First-principles data

crystal, symmetry, functional, "speed of sound (shear waves, polycrystal) [km s⁻¹]", Debye temperature from elastic constants [K]
monoclinic LiTlZnSe2, "C2/m, #12", PBEsol, 1.532, 178.2